When an antimony substitutional on silicon (4-fold site) in IrNiSi4 in R-3m, #166 (1-in-16 replacement) is calculated with OFR2, the electronic density of states near the Fermi level (within about 0.4 eV) is 0.257 states/eV per atom.
When Al2BaMg in C2/m, #12 is calculated with r2SCAN meta-GGA, the electronic density of states near the Fermi level (within about 0.4 eV) is 0.613 states/eV per atom, the Voigt–Reuss–Hill shear modulus is 20.57 GPa, the Young's modulus (Voigt–Reuss–Hill average) is 51.80 GPa, the Voigt-Reuss-Hill Poisson ratio ν_VRH is 0.259, the polycrystalline P-wave velocity is 4.591 km/s and the S-wave velocity of the polycrystalline material is 2.618 km/s.
We ran SOGGA on Ag2Al2Cu in R-3m, #166 and found that its electronic density of states near the Fermi level (within about 0.4 eV) is 0.311 states/eV per atom.
We ran GGA-PBEsol on the neutral nitrogen interstitial in PtTi2 in I4/mmm, #139 (27 atoms/cell) and found that its electronic density of states near the Fermi level (within about 0.4 eV) is 0.783 states/eV per atom.
When HfTiW2As4 in Cm is calculated with LAK, the electronic density of states near the Fermi level (within about 0.4 eV) is 0.373 states/eV per atom.
When a neutral molybdenum-on-gallium antisite defect in CGaMnMo in P6_3mc, #186 (32 atoms/cell) is calculated with DFT-LDA, the electronic density of states near the Fermi level (within about 0.4 eV) is 0.598 states/eV per atom, the spin polarisation near the Fermi level is -11.44 %, the net magnetic moment of the simulation cell (spin only) is 16.61 Bohr magnetons and the largest on-site spin moment is 2.334 Bohr magnetons.
When a neutral K interstitial in KTlAu2Te2 in P-3m1 (24-atom cell) is calculated with HSE06 hybrid DFT, the electronic density of states near the Fermi level (within about 0.4 eV) is 0.134 states/eV per atom.
When AgCo4Hf in F-43m, #216 is calculated with GGA-PBEsol, the electronic density of states near the Fermi level (within about 0.4 eV) is 1.224 states/eV per atom, the spin polarisation near the Fermi level is -58.84 % and the largest on-site spin moment is 1.265 Bohr magnetons.
We ran r2SCAN meta-GGA on Sc2Fe3Si in P63/mmc and found that its electronic density of states near the Fermi level (within about 0.4 eV) is 0.731 states/eV per atom, its spin polarisation near the Fermi level is -37.39 % and its largest on-site spin moment is 2.361 Bohr magnetons.
We ran HSEsol on FeRuSi2Y2 in P-4m2, #115 and found that its electronic density of states near the Fermi level (within about 0.4 eV) is 0.483 states/eV per atom.
We ran TASK on a neutral Al-on-Zr antisite (14-fold site) in Zr6FeAl2 in P-62m (27-atom cell) and found that its electronic density of states near the Fermi level (within about 0.4 eV) is 0.831 states/eV per atom.
We ran HSE06 hybrid DFT on CuInY4 in P2_1/m, #11 and found that its electronic density of states near the Fermi level (within about 0.4 eV) is 0.635 states/eV per atom.
We ran GGA-PBEsol on Ga substituting for Ge in Ba2IrPtGe in P4/nmm (12.5% Ga) and found that its electronic density of states near the Fermi level (within about 0.4 eV) is 0.372 states/eV per atom.
When normal spinel Al2NiO4 is calculated with PBEsol+SOC, the electronic density of states near the Fermi level (within about 0.4 eV) is 0.431 states/eV per atom, the largest on-site spin moment is 1.557 Bohr magnetons and the maximum absolute local orbital moment is 0.234 Bohr magnetons.
When a neutral niobium monovacancy (next to 8 Nb) in Nb5W in Cmmm, #65 (24 atoms/cell) is calculated with r2SCAN+SOC, the electronic density of states near the Fermi level (within about 0.4 eV) is 1.137 states/eV per atom.
We ran r2SCAN meta-GGA on CuO4S in P-42c, #112 and found that its electronic density of states near the Fermi level (within about 0.4 eV) is 0.251 states/eV per atom, its spin polarisation near the Fermi level is -76.71 % and its largest on-site spin moment is 0.686 Bohr magnetons. As measured, CuO4S (CuO4S type, Pnma) has an ordered moment of 0.8 μB (for Cu, neutron diffraction).